First-principles data

- α-cristobalite SiO2(101) with 4.9 single silanols per nm², band of the O-H stretch of weakly hydrogen-bonded OH bonded to Si (one mode per cell) at the reacting site after the step O-SiMe3* + Sn(NMe2)4 → O-Sn(NMe2)3* + SiMe3(NMe2) (earlier: SiMe3(NMe2) binds at O-H and loses NMe2 as HNMe2), 1.6 nm² cell: GGA-PBEsol (remark: not checked against measurements; the product may have lower forms; rough, from few k-points) absolute IR intensity A per cell (E ∥ surface, both directions summed) 650 km/mol
- otherwise H-covered Si(110), band of the symmetric Ge-H stretch of GeH3 bonded to Ge (one mode per cell) at the reacting site after the step Ge2H6(g) → Ge2H5* + H* (at two bonded surface atoms (bare Si and bare Si)), 1.3 nm² cell: GGA-PBEsol (remark: not checked against measurements; the product may have lower forms; rough, from few k-points) absolute IR intensity A per cell (E ∥ surface, both directions summed) 22 km/mol
- β-Si$_3$N$_4$(0001) with 6.0 NH$_2$/nm² and 6.0 NH/nm², band of the antisymmetric Mo-Cl stretch of Cl bonded to Mo (mixed with the skeletal bend at Mo bonded to four Cl and N; one mode per cell) at the reacting site before the step N-MoCl4* + NH3 → N-MoCl3(NH2)* + HCl (earlier: MoCl5 binds at N-H and loses Cl as HCl; one surface proton had also moved), 1.5 nm² cell: r²SCAN+rVV10 (remark: not checked against measurements; less sure, as it couples to atoms that were held) absolute IR intensity A per cell (E-field perpendicular to the surface) 0.9 km/mol